First-principles data

At the r2SCAN+D3(BJ) level, Ti$_{4}$N$_{3}$ (I4/mmm, No. 139) shows a calculated band gap of 0.00 eV.
According to HSE06, a (100)-oriented surface of Ti$_{3}$AuAl$_{2}$ (Cmmm, No. 65) (slab thickness = 3.9 Å) has a calculated band gap of 0.00 eV.
According to HSEsol, BeHg$_{5}$Te$_{6}$ (Cm, No. 8) has a calculated band gap of 0.36 eV.
According to HSE06, the (0001) surface of MgGa2 (P63/mmc) (3.4 Å film) has a calculated band gap of 0.00 eV.
According to N12-SX, a (101)-oriented surface of Cs$_{2}$TeCl$_{4}$Br$_{2}$ (I4/mmm, No. 139) (slab thickness = 12.2 Å) has a calculated band gap of 3.26 eV.
According to HISS, Sc$_{4}$CSe$_{3}$ (Cmmm, No. 65) has a calculated band gap of 0.00 eV.
At the LDA level, YNiZn$_{3}$ (P2$_{1}$/m, No. 11) shows a calculated band gap of 0.00 eV.
At the sX-LDA level, La$_{2}$Se$_{3}$S (Imm2, No. 44) shows a calculated band gap of 1.56 eV.